First-principles data

Ta2HfYb2C5 [P2/m, #10] | DFT (r2SCAN) | magnetization M: 0.00 μ_B/atom
Al3MnZrSc [P-3m1, #164] | DFT (r2SCAN) | magnetization M: 0.00 μ_B/atom
RhAcSi3(101) surface [C2/m, #12] | DFT (r2SCAN) | surface energy per unit area: 1.20 J m⁻²
SnMg7ScY [P4/mmm, #123] | DFT (r2SCAN) | E_form: -0.15 eV per atom
Ba5Ta6O18 [P4/mmm] | DFT (r2SCAN) | specific surface energy of the easiest face in its most favourable termination: 0.48 J m⁻²
Zr10Cu4Lu5N20 [C2/m, #12] | DFT (r2SCAN) (remark: the magnetic order is undecided) | maximum atomic magnetic moment μ_max: 0.10 μB | magnetisation μ_0M: 0.01 T | absolute value of the spin polarization at E_F: 47 %
InPb3Te4 [Pm-3m, #221] | DFT (r2SCAN) | shear modulus G: 22 GPa | modulus of elasticity: 55 GPa
GaInNa2Te4 [I-42m, #121] | hybrid DFT (HSE06) | computed E_gap: 1.11 eV